Computed values

## In2HfBr6 (R-3)
r2SCAN+rVV10 shifted to the HSE06 gap results
onset of direct absorption at 1 per μm: 3.54 eV
calculated onset above band gap: 0.17 eV
onset of direct absorption at 10 per μm: 3.70 eV
direct absorption at 589 nm: 0.00 per μm
efficiency of an ideal solar cell 0.5 μm thick by direct absorption: 1.0 %

## Li2Pb2US6 (C2/m)
r2SCAN+rVV10 results
hole mass (along b): 0.60 m_e
hole mass (at 7° from a): 0.72 m_e
hole mass (at 7° from the normal to the ab plane): 7.9 m_e

## Ti2Ni2Pt2ZnAl (P-4m2)
DFT-r2SCAN results
states at the Fermi level per eV per atom of its element (Ti 3d): 1.06
states at the Fermi level per eV per atom of its element (Ni 3d): 0.89
states at the Fermi level per eV per atom of its element (Pt 5d): 0.30
states at the Fermi level per eV per atom of its element (Zn 3d): 0.008
states at the Fermi level per eV per atom of its element (Al 3p): 0.34

## Dy3GaS6 (Cmc2_1)
r2SCAN shifted to the HSE06 gap results
remark: 4f levels left out
onset of direct absorption at 1 per μm: 3.29 eV
calculated onset above band gap: 0.26 eV
onset of direct absorption at 10 per μm: 3.87 eV
direct absorption at 589 nm: 0.00 per μm
efficiency of an ideal solar cell 0.5 μm thick by direct absorption: 2.3 %